{"formula": "AlN(0001) with three NH2 and one NH3 per four surface Al atoms", "case": "dichlorobis(cyclopentadienyl)hafnium adsorbed, 1.00 nm² supercell", "xc": "r2SCAN+rVV10", "remark": "the polar slab has an unscreened field", "shortest distance from the molecule's H to the surface's N [Å]": 2.51, "net Bader charge of the adsorbed molecule [e]": -0.02}
{"formula": "amorphous Si3N4 film surface with NH2 and NH site densities of 4.3 and 4.3 nm⁻², respectively", "case": "dicarbonyl(cyclopentadienyl)(ethyl)ruthenium adsorbed on a full inhibitor layer of acetic acid (bound by AcOH + NH2* → C2H3O2* + NH3; 4.3 per nm²), 1.16 nm² supercell", "xc": "r2SCAN+rVV10", "remark": "one patch of a glass that a learned potential made; the slab has a lower form", "shortest distance from the molecule's H to the surface's N [Å]": 2.52, "height of the precursor's Ru above the undisturbed layer's top heavy atom [Å]": 1.5, "net Bader charge of the adsorbed molecule [e]": 0.01}